Computed values

| Crystal | Symmetry | System | Method | Remark | Result |
|---|---|---|---|---|---|
| Ge1 Mn2 Pt1 | P4/mmm | - | r2SCAN meta-GGA | - | density of states within about 0.2 eV of the Fermi energy 0.514 states/eV per atom; average Fermi velocity 4.999 10⁵ m/s; spin polarisation of the electronic states near the Fermi level 13.19 %; highest spin moment of any atom 3.986 Bohr magnetons |
| ordered Mg₀.₅Zn₀.₅Te | P3m1 | - | r2SCAN meta-GGA | - | volume 31.1 Å³ per atom |
| CaAl2O4 | P21/m | -2.4% uniaxial strain along [100] | r2SCAN meta-GGA | without LO-TO splitting | top zone-centre optical mode 747 cm^-1 |
| Mg2Sc2Pd | I4/mmm | - | optB88-vdW | - | heat of formation -0.39 eV atom⁻¹ |